Simulation summary

TaAlN<sub>2</sub> in P-6, at the lattice parameters of TaVN<sub>2</sub> | PBE | mean NN distance 2.018 Å | first-shell ⟨d⟩ at the Al site 2.061 Å
NbMo<sub>3</sub>S<sub>8</sub> in Pmm2, +3% [100]/[001] shear strain | r2SCAN+D3(BJ) | mean NN distance 2.400 Å | minimum first-shell distance around Mo 2.397 Å | maximum distance from Mo to its first-shell neighbors 2.423 Å
TaMoO<sub>4</sub>, isolated sheet, +1.5% in-plane biaxial strain | PBEsol | mean NN distance 2.054 Å | z<sub>max</sub> − z<sub>min</sub> of the atomic positions 2.362 Å | minimum first-shell distance around O 2.052 Å | maximum distance from O to its first-shell neighbors 2.076 Å
Zn<sub>8</sub>S<sub>5</sub>Se<sub>3</sub> in P3m1, (0001)-plane biaxial strain: +3%, cell clamped out of plane | PBEsol | mean NN distance 2.381 Å | minimum first-shell distance around S 2.343 Å | maximum distance from S to its first-shell neighbors 2.404 Å
WReO<sub>6</sub>, isolated sheet | PBEsol | mean NN distance 1.810 Å | z<sub>max</sub> − z<sub>min</sub> of the atomic positions 6.274 Å | lattice parameter along the a axis 3.744 Å | lattice parameter b 3.766 Å | mean bond length between the Re site and its 5 nearest neighbours 1.866 Å
rocksalt scandium(III) nitride, (001)-plane biaxial strain: +3.6%, cell clamped out of plane | PBE | mean NN distance 2.253 Å | minimum first-shell distance around Sc 2.253 Å | maximum distance from Sc to its first-shell neighbors 2.334 Å
MoZrSe2Te2, sheet | PBE | mean NN distance 2.669 Å | z<sub>max</sub> − z<sub>min</sub> of the atomic positions 3.566 Å | lattice parameter along the a axis 3.647 Å | lattice parameter b 6.271 Å | mean bond length between the Mo site and its 6 nearest neighbours 2.695 Å
CuIn<sub>4</sub> in I4/mmm, under uniaxial strain of +3% in the [100] direction, other dimensions fixed | PBE | mean NN distance 3.058 Å | minimum first-shell distance around Cu 2.895 Å | maximum distance from Cu to its first-shell neighbors 2.895 Å
Pt8GeSi7 in Pm, on the lattice of Ni8GeSi7 | r2SCAN | mean NN distance 2.314 Å | mean bond length between the Pt site and its 10 nearest neighbours 2.487 Å
CuAlW<sub>2</sub>O<sub>8</sub> in P2, at the lattice parameters of CuGaW<sub>2</sub>O<sub>8</sub> | PBEsol | mean NN distance 1.889 Å | mean bond length between the Al site and its 6 nearest neighbours 1.948 Å
TiSnO4 in R-3m, on the lattice of HfSnO4 | PBEsol | mean NN distance 2.168 Å | mean bond length between the Ti site and its 8 nearest neighbours 2.156 Å
VCr3Si4 in R3, +2.4% biaxial strain in the (0001) plane, other dimensions held | PBEsol | mean NN distance 2.340 Å | minimum first-shell distance around Si 2.323 Å | maximum distance from Si to its first-shell neighbors 2.919 Å
Li<sub>2</sub>NbBiO<sub>6</sub> in R3, (0001)-plane biaxial strain: +4.5%, cell clamped out of plane | PBEsol | mean NN distance 2.057 Å | minimum first-shell distance around Nb 1.921 Å | maximum distance from Nb to its first-shell neighbors 2.135 Å
2H-CuGaO2 in P63/mmc, +1% biaxial strain in the (11-20) plane, other dimensions held | LDA | mean NN distance 1.877 Å | minimum first-shell distance around Ga 1.983 Å | maximum distance from Ga to its first-shell neighbors 1.994 Å
demicheleite-(Br) (bismuth thiobromide) in Pnma, under uniaxial strain of +2.4% in the [001] direction, other dimensions fixed | PBE+D3(BJ) | mean NN distance 2.769 Å | minimum first-shell distance around Br 3.050 Å | maximum distance from Br to its first-shell neighbors 3.050 Å
MgSnO<sub>3</sub> (magnesium metastannate) in R32, at the lattice parameters of CdSnO<sub>3</sub> | PBEsol | mean NN distance 2.140 Å | mean bond length between the Mg site and its 6 nearest neighbours 2.257 Å
rutile-type palladium difluoride | PBEsol (remark: doubtful) | mean NN distance 2.083 Å
PbB<sub>2</sub>GeO<sub>6</sub> in R-3, at the lattice parameters of PbB<sub>2</sub>SiO<sub>6</sub> | PBE | mean NN distance 1.539 Å | mean bond length between the Ge site and its 6 nearest neighbours 1.886 Å
Ti<sub>4</sub>GeSi<sub>7</sub> in C2, under uniaxial strain of +3% in the [001] direction, other dimensions fixed | r2SCAN | mean NN distance 2.549 Å | minimum first-shell distance around Si 2.515 Å | maximum distance from Si to its first-shell neighbors 3.274 Å
Pt<sub>2</sub>LiIn in P4/mmm, at the lattice parameters of Pt<sub>2</sub>CuIn | PBEsol | mean NN distance 2.754 Å | mean bond length between the Li site and its 12 nearest neighbours 2.781 Å
NbW3S8 in Pmm2, +1% biaxial strain in the (010) plane, other dimensions held | PBE+D3(BJ) | mean NN distance 2.419 Å | minimum first-shell distance around S 2.408 Å | maximum distance from S to its first-shell neighbors 2.460 Å
SnSi3O8 in Immm, -3% biaxial strain in the (001) plane, other dimensions held | PBE | mean NN distance 1.773 Å | minimum first-shell distance around O 1.719 Å | maximum distance from O to its first-shell neighbors 1.999 Å
Pb<sub>4</sub>S<sub>2</sub>SeTe in R3m, (0001)-plane biaxial strain: -3%, cell clamped out of plane | PBE | mean NN distance 3.009 Å | minimum first-shell distance around Pb 2.962 Å | maximum distance from Pb to its first-shell neighbors 3.183 Å
TiAl in P-6m2, +3% biaxial strain in the (0001) plane, other dimensions held | PBE | mean NN distance 2.885 Å | minimum first-shell distance around Al 2.885 Å | maximum distance from Al to its first-shell neighbors 2.966 Å
Ag<sub>3</sub>Cu<sub>3</sub>Sn<sub>2</sub> in Pmm2, (001)-plane biaxial strain: -3%, cell clamped out of plane | PBEsol | mean NN distance 2.686 Å | minimum first-shell distance around Ag 2.679 Å | maximum distance from Ag to its first-shell neighbors 2.985 Å
MgZnGa<sub>4</sub>O<sub>8</sub> in F-43m, at the lattice parameters of MgZnAl<sub>4</sub>O<sub>8</sub> | PBEsol | mean NN distance 1.910 Å | mean bond length between the Ga site and its 6 nearest neighbours 1.948 Å
Cu2WS4 in P-42m, +3% biaxial strain in the (001) plane, other dimensions held | PBE+D3(BJ) | mean NN distance 2.271 Å | minimum first-shell distance around W 2.245 Å | maximum distance from W to its first-shell neighbors 2.245 Å
TiSnSe3Te in P3m1, on the lattice of HfSnSe3Te | PBE+D3(BJ) | mean NN distance 2.692 Å | mean bond length between the Ti site and its 6 nearest neighbours 2.700 Å
OsSi in Pm-3m, +4.5% shear strain between [110] and [001] | PBEsol | mean NN distance 2.491 Å | minimum first-shell distance around Si 2.491 Å | maximum distance from Si to its first-shell neighbors 2.599 Å
CuGaSSe in P3m1, under uniaxial strain of +1.5% in the [0001] direction, other dimensions fixed | PBEsol | mean NN distance 2.313 Å | minimum first-shell distance around Se 2.356 Å | maximum distance from Se to its first-shell neighbors 2.356 Å
Ge<sub>2</sub>Si in Fm-3m, at the lattice parameters of Pt<sub>2</sub>Si | PBE | mean NN distance 2.486 Å | mean bond length between the Ge site and its 4 nearest neighbours 2.486 Å
W<sub>2</sub>RuAl<sub>5</sub> in P4/mmm, +2.25% [100]/[001] shear strain | PBEsol | mean NN distance 2.683 Å | minimum first-shell distance around Al 2.683 Å | maximum distance from Al to its first-shell neighbors 2.863 Å